formula; symmetry; case; functional; remark; result
SnF4(001); -; top Sn atom (originally bonded to 6 F) carrying 4 CF3COO (the surface has 4 F fewer), periodic surface cell, 1.65 nm² in area; r2SCAN+rVV10; a state may be metastable; "Bader charge of the Sn atom 2.70 e; total Bader charge of the ligands -2.48 e; outward displacement of the Sn atom 2.85 Å; length of the Sn atom's shortest bond to the surface 2.21 Å; number of the Sn atom's remaining bonds to the surface 1"
ordered AlSb0.125As0.875; #216; substitutional tin impurity at the aluminum site, ordered alloy, 16e Wyckoff site, 4-fold As coordination, average bond length 2.48 Å; r2SCAN; -; Bader charge of the Sn atom (defect charge +1) 0.87 e
clean rutile SnO2(110) surface; -; top Sn atom (originally bonded to 5 O) carrying 3 SCH3 (the surface has 3 H on its O atoms), periodic surface cell, 1.29 nm² in area; r2SCAN+rVV10; "a state may be metastable; sensitive to the slab's thickness"; "Bader charge of the Sn atom 2.02 e; total Bader charge of the ligands -1.14 e; outward displacement of the Sn atom 2.05 Å; length of the Sn atom's shortest bond to the surface 2.09 Å; number of the Sn atom's remaining bonds to the surface 3"
InAl3P4; P-43m; Sn on P's site, an ordered alloy; r2SCAN; -; "Bader charge of the Sn atom (defect charge 0) -1.48 e; Bader charge of the Sn atom (defect charge -1) -1.67 e"